a-SiO2 with a surface OH coverage of 4.1 per nm², MoO2Cl2 adsorbed on a full inhibitor layer of phenol (bound by phenol + OH* → C6H5O* + H2O; 4.1 per nm²), less one molecule per cell,, in-plane cell area 1.45 nm², pressure of the gas 10 Pa by transition-state theory on HSE06-D3(BJ)//r²SCAN+rVV10 (remark: not checked against measurements; one patch of a glass that a learned potential made; the slab has a lower form; with estimated vibrations) => log10 of the equilibrium fractional coverage by the intact molecule at 400 °C, ignoring reactions -8.4
bare Ru(0001), (2,4-dimethylpentadienyl)(ethylcyclopentadienyl)ruthenium adsorbed on a full inhibitor layer of ethanol (bound by EtOH → C2H5O* + ½ H2; 5.7 per nm²), less one molecule per cell,, 1.57 nm² cell, gas at 10 Pa by transition-state theory on r²SCAN+rVV10 (remark: not checked against measurements; with estimated vibrations) => log10 of the equilibrium fractional coverage by the intact molecule at 250 °C, ignoring reactions -9.6